[r2SCAN] V2TaP in No. 63: mean interband ε2 from 800 to 2500 nm = 43
[r2SCAN] Al3Ga4AgSr2 in No. 115: mean interband ε2 from 800 to 2500 nm = 25
[r2SCAN] Zn2ScCa in No. 123: mean interband ε2 from 800 to 2500 nm = 16
[r2SCAN] VZrB2 in No. 38: mean interband ε2 from 800 to 2500 nm = 33
[r2SCAN] Pt3Sr in No. 166: mean interband ε2 from 800 to 2500 nm = 44
[r2SCAN+rVV10] La6Ge2BiSe3 in No. 12: mean interband ε2 from 800 to 2500 nm = 6.0
[r2SCAN] Ag3Pt8Y in No. 160: mean interband ε2 from 800 to 2500 nm = 51
[r2SCAN] Zn4Ag5Cu2 in No. 12: mean interband ε2 from 800 to 2500 nm = 31
[r2SCAN] AuTa3N in No. 63: mean interband ε2 from 800 to 2500 nm = 39
[r2SCAN] Zn2Pt4TiMg in No. 123: mean interband ε2 from 800 to 2500 nm = 33
[r2SCAN+rVV10] Ba3La3MgTe8 in R-3m: mean interband ε2 from 800 to 2500 nm = 0.40
[r2SCAN] Y5CSe4 in No. 139: mean interband ε2 from 800 to 2500 nm = 10
[r2SCAN] Ir2RuNi in No. 123: mean interband ε2 from 800 to 2500 nm = 85
[r2SCAN] Zn3Ba3Ge2 in No. 63: mean interband ε2 from 800 to 2500 nm = 19
[r2SCAN] Hg3Ca4Sb in No. 139: mean interband ε2 from 800 to 2500 nm = 31
[r2SCAN] Ga8Pt3Ba3 in No. 71: mean interband ε2 from 800 to 2500 nm = 26